Calculated properties

## alpha-GeTe [R3m], -2.4% biaxial strain in the (0001) plane
PBEsol results
lowest optical phonon at the zone centre (negative if imaginary): 99.97 cm⁻¹

## Tm4Mn12Ge [Im-3m]
PBE results
lattice constant a: 8.231 Å